DFT results

tetragonal Tl2PtBr4 (space group No. 123) by r²SCAN => electron effective mass 0.63 m_e
orthorhombic Ti2GeO6 (space group No. 21) by revTPSS (remark: doubtful) => electron effective mass 1.64 m_e
SnPt3S8 (space group P-3m1) by r²SCAN+D3(BJ) => electron effective mass 0.45 m_e
MgMoO4 (space group P4/nbm) by r²SCAN => electron effective mass 1.38 m_e